Computed values

| formula | space group | case | method | distance from Ti to As (the 7th nearest As among the neighbors of Ti and of its starting site) [Å] | stretching force constant between Ti and As (the 7th nearest As among the neighbors of Ti and of its starting site) [eV/Å²] |
|---|---|---|---|---|---|
| cubic BAs | F-43m | Ti on B's site, charge -1, 2 unpaired electrons, Ti relaxed off the site, like an interstitial beside a vacancy | r2SCAN meta-GGA | 3.95 | 0.5 |